r2SCAN shifted to the HSE06 gap run on CaO6Pd3 in #65 finished: calculated absorption onset relative to the band gap = 0.31 eV, energy at which direct absorption first reaches 10 per micrometre = 1.87 eV, α_direct at λ = 589 nm = 9.2 per μm, ideal solar cell efficiency η (thickness L = 0.5 μm, direct absorption) = 25.4 %